Calculated properties

| Compound | Space group | System | Theory | Remark | Result |
|---|---|---|---|---|---|
| RbBrCl2 | R-3m | neutral Cl vacancy, 48-atom cell | PBEsol | doubtful | calculated largest gap near EF 1.041 eV |
| Mn10FeOs | P1 | - | SevenNet-l3i5 (machine-learned potential) | - | polycrystalline shear modulus in the Voigt-Reuss-Hill approximation 94.82 GPa; Hill-averaged Young's modulus 259.4 GPa; ω_max(Γ) of the simulation cell 351.3 cm-1; E_mix (ref. Mn5Fe and Mn5Os, both Cm) -8.009 meV atom⁻¹; Poisson's ratio (Hill) 0.368; polycrystalline longitudinal elastic wave velocity vl 6.816 km/s |